Computed values

Within ωB97M-V//ωB97X-D3(BJ), the gas-phase reaction CoCp(CO) + Si(OH)(NH2)3 → CoH(OSi(NH2)3)Cp(CO) (second reactant: a molecular model of a silanol on nitride; surface modeled: silicon nitride) (remark: not checked against measurements) is found to have a ΔH of reaction at 298 K of 37.5 kJ/mol, a reaction free energy ΔG at 100 °C and 1 bar of 114.2 kJ/mol, a reaction free energy ΔG at 200 °C and 1 bar of 135.9 kJ/mol, a reaction free energy ΔG at 300 °C and 1 bar of 157.6 kJ/mol and a reaction free energy ΔG at 400 °C and 1 bar of 179.3 kJ/mol.

*CHCCHCCH → *CHCCH + *CHC on the Al-terminated (100) facet of RuAl was studied in harmonic transition-state theory on RPBE//rev-vdW-DF2 (remark: no saddle was found on the path), where its log10 of the forward rate constant in s⁻¹ at 200 °C equals -4.6, its log10 of the forward rate constant in s⁻¹ at 300 °C equals -1.3, its log10 of the forward rate constant in s⁻¹ at 400 °C equals 1.0 and its log₁₀(k_−1/s⁻¹), reverse step, per site with θ = 1 for each reacting adsorbate, T = 300 °C equals 2.9.